First-principles data

Compound; Space group; Method; Hyperbolic bandwidth [eV]; avg. Im ε_inter for λ from 800 to 2500 nm
Mg6AuGa5; Cmmm, No. 65; DFT-r2SCAN; 0.00; 40